We ran DFT (PBEsol) on Al randomly substituted for Ni in trigonal Al₃Ni₂ (space group P3̄m1, No. 164) (defect-to-lattice-site ratio 12.0:100, corresponding to 30% of the nickel positions) (remark: many defects may have changed form on relaxing) and found that its typical nearest-neighbor distance d(Ni–Ni) is 2.77 Å, its typical nearest-neighbor distance from Ni to Al is 2.39 Å and its typical nearest-neighbor distance d(Al–Al) is 2.62 Å.
When cleavage of hydrogen from surface-bound CH₂CNH, with CH₂CN and H both staying adsorbed, on TaSi₂(101̄2) terminated by silicon is calculated with rev-vdW-DF2 (remark: this method missed its lab check), the activation energy from the adsorbed reactant is 1.26 eV and the ETS relative to the gas-phase reactant is -1.24 eV.
We ran optB86b-vdW on a MoSSe/WSe₂ heterobilayer with AbA CaC stacking (MoSSe on top, Se-Mo-S from bottom to top) (stacking written from the bottom layer up, anion sites capitalized, lattice mismatch fully accommodated by strain) (remark: not checked against measurements) and found that its valence band maximum with respect to the top-surface vacuum level is -5.962 eV and its conduction-band minimum (CBM) measured from the upper-surface vacuum level is -4.699 eV.
When the reaction O-WF5* + AlEt3 → O-WEtF4* + AlEt2F (ligand swap with a co-reactant; following O-H* + WF6 → O-WF5* + HF; the grafted W is bonded to one O of the surface) on OH-terminated α-cristobalite SiO₂(101), 4.9 single SiOH/nm² (A = 1.63 nm² per surface cell) is calculated with HSE06-D3(BJ)//r2SCAN+rVV10 (remark: not checked against measurements), the E_ads before reaction (negative = bound) is -1.32 eV, the reaction energy with both reactants and products at infinite separation is -0.54 eV, the overall reaction energy at the best site found, separated reactants to separated products is -0.65 eV, the ΔE_rxn from the separated reactants to the adsorbed products, prior to desorption is -2.04 eV and the E_des (product) is 1.49 eV.
When the reaction CH3O3S* → CH3* + O3S* at a full inhibitor layer of methanesulfonic acid (bound by MeSO3H → CH3SO3* + ½ H2; 5.7 per nm²) on bare ruthenium(0001) (A = 1.57 nm² per cell) is calculated with transition-state theory on rev-vdW-DF2//r2SCAN+rVV10 (remark: r2SCAN+rVV10 missed its lab check on layers' densities and losses; a product that is written as adsorbed lies loose; faster ways of decomposing weren't searched; the product can fall back, so it assumes a further step that takes 1 s; the products may lie far above their lowest places), the base-10 logarithm of the per-site net rate in s⁻¹ at 150 °C, assuming no competing reactions is -12.5, the base-10 logarithm of the per-site net rate in s⁻¹ at 250 °C, assuming no competing reactions is -10.1, the base-10 logarithm of the per-site net rate in s⁻¹ at 350 °C, assuming no competing reactions is -8.5 and the base-10 logarithm of the per-site net rate in s⁻¹ at 450 °C, assuming no competing reactions is -7.3.
When the F(O)-Hᵢ associate in monoclinic ordered Hf₀.₅Zr₀.₅O₂ (space group Pc, No. 7) (polar orthorhombic phase, Hf and Zr in alternate (001) planes, charge 0, on the O site with 2 Zr at 2.04 to 2.16 Å and 1 Hf at 2.13 Å, atom: Zr with 6 O at 2.05 to 2.35 Å, 1 H at 2.06 Å and 1 F at 2.52 Å, 2.1 Å from the defect) is calculated with HSE06 ΔSCF on r2SCAN geometries (remark: such values missed their lab check, which had only other elements), the ΔEB(Zr 3d) relative to the perfect crystal is -0.15 eV.
When Cu(111) + 4.6 S/nm² (adsorbed on the bare surface) (surface area of 0.66 nm² per cell) is calculated with r2SCAN+rVV10 (remark: from a provisional projection), the average S-Cu ICOHP for added S at an fcc hollow site bonded to 3 Cu is -2.39 eV and the S–Cu bond order ⟨ICOBI⟩ for added S with 3-fold Cu coordination in an fcc hollow is 0.36.
When an O atom (bonded to 3 In and 1 Zn; 2.62 Å from the defect) at an O vacancy holding one H (charge -1; as H on metal; the missing O was bonded to 3 In and 1 Zn; nearest metals In at 1.7 Å, Zn at 2.1 Å, In at 2.5 Å, In at 2.6 Å and In at 3.4 Å) in amorphous In-Ga-Zn oxide (In:Ga:Zn = 5:1:3) is calculated with LAK on r2SCAN geometries (remark: such values missed their lab check; a learned potential made the glass; it may ionize in a larger cell; metals trap two of the electrons, and in HSE06 such forms are almost never as stable as charge +1), the ¹⁷O C_Q is 1.84 MHz.
We ran HSE06 (partly with r2SCAN force constants) + 3- and 4-phonon and isotope scattering on diamond cubic Si (remark: not checked against measurements) and found that its average phonon scattering rate at 1 THz and 300 K is 0.93 ns⁻¹, its average phonon scattering rate at 1.5 THz and 300 K is 2.4 ns⁻¹, its average phonon scattering rate at 2 THz and 300 K is 5.0 ns⁻¹, its average phonon scattering rate at 3 THz and 300 K is 13 ns⁻¹, its average phonon scattering rate at 4 THz and 300 K is 39 ns⁻¹ and its average phonon scattering rate at 6 THz and 300 K is 56 ns⁻¹.
We ran r2SCAN+rVV10 on antipolar Hf₀.₅Zr₀.₅O₂ (orthorhombic, Pbca, No. 61) with cation-site occupancies of 3.12% Gd and 3.12% Ga and a compensating O-site vacancy fraction of 1.56% (zero stress, one Hf₁₅Zr₁₅GdGaO₆₃ special quasirandom structure (SQS)) (remark: not checked against measurements) and found that its energy referenced to the polar Pca21 structure is -14.9 meV per formula unit.
When the reaction AlI2* + F* + SiI4(g) → AlI3* + SiFI3(g) at a top Al atom (originally bonded to 5 F) on five-coordinate site of α-AlF₃(011̄2) (surface area of 1.92 nm² per cell) is calculated with HSE06-D3(BJ)//r2SCAN+rVV10 (remark: not checked against measurements; a state may be metastable), the reaction energy of the ligand's uptake is 0.97 eV.
When gaseous YCl3(NCMe) (name: (acetonitrile)trichloroyttrium) is calculated with ωB97M-V without VV10//ωB97X-D3(BJ), the molecular dipole moment is 10.13 D.
We ran ωB97M-V//ωB97X-D3(BJ) on the gas-phase dissociation nBuNH2 → nBu + NH2 (parent molecule: butylamine) (remark: not checked against measurements) and found that its energy required to break the bond at T = 0 K is 3.61 eV.
When a fluorinated rutile SnO₂ (110) facet (initially 4.7 bridging and 4.7 terminal F/nm²) at a surface uptake of 0.8 HF/nm² (surface area of 1.29 nm² per cell) is calculated with r2SCAN+rVV10 (remark: sensitive to the slab's thickness), the average Bader charge on added F atoms coordinated to 1 H is -0.76 e and the mean F-H bond length for added F bonded to 1 H is 0.939 Å.
We ran optB88-vdW//rev-vdW-DF2 on the decomposition of chemisorbed or physisorbed Ti(NH₂)F to surface-bound Ti(NH₂) and F on N/Ti-terminated TiN(100) (remark: the same calculation in rev-vdW-DF2 missed its lab check) and found that its activation energy from the adsorbed reactant is 1.92 eV.
When a slab model of the orthorhombic Pca21 HfO₂ (001) surface (free-standing, 6 cation layers) (bulk polarization along c, 1×2 supercell, OH⁻ on the positive termination and H⁺ on the negative one, each at a coverage of 1 per 52 Å² cell) is calculated with one-shot HSE06 on r2SCAN+rVV10 orbitals and geometries (remark: not checked against measurements; includes the effect of the field from its faces' net charge; rough, as the bare film leaves this phase), the reaction energy ΔE per +/− charge pair deposited on the surfaces of the adsorbate-free slab, with H₂O as reactant (negative if downhill) is 0.719 eV.